triclinic NbCaO4 (#2); G0W0 with spin-orbit coupling; calculated bandgap energy 5.35 eV
orthorhombic aluminum arsenite (#62), (111) slab; HSE06, as a correction to r²SCAN+rVV10 (remark: from the mean of two faces 0.8 eV apart); E_vac − E_VBM (HSE06) 6.26 eV; electron affinity χ of the lowest-energy surface calculated with HSE06 1.37 eV